Si₀.₅Ge₀.₅(100)-(2×1) surface, each dimer atom capped by one Cl, etch step H(g) → H (on the site's own Si), with the surface's Si-Ge parted (the first reaction of H• near the Si-Ge back bond of (*Ge)(*GeCl)(*Si)SiCl), 1.22 nm² cell
functional: r2SCAN+rVV10
remark: one random arrangement of the alloy; the saddle may be that of another motion
r(Si-H) at the TS, bond formed: 3.79 Å
lower bound on the imaginary frequency of the transition state: 95 1/cm